At the CAM-B3LYP level, Rb2LaBiTe2S2 in P2/m, monoclinic shows a bulk elastic modulus of 31 GPa. At the DFT (PBEsol) level, VNi5 in C2/m, monoclinic shows a bulk elastic modulus of 240 GPa. According to DFT (PBEsol), Ga3Al4P3As4 in R3m, rhombohedral has a bulk elastic modulus of 77 GPa. At the DFT (PBEsol) level, BaLu2Se3 in P-3m1, trigonal shows a bulk elastic modulus of 68 GPa.